First-principles data

amorphous InGaZnO4 of low density (4.75 g/cm³), Zn atom (bonded to 4 O at 1.88 to 2.08 Å), defect-free, quenched sample 7; HSE06 on r²SCAN geometries (remark: such values missed their lab check; a learned potential made the glass); nuclear quadrupole coupling constant C_Q of ⁶⁷Zn: -26.8 MHz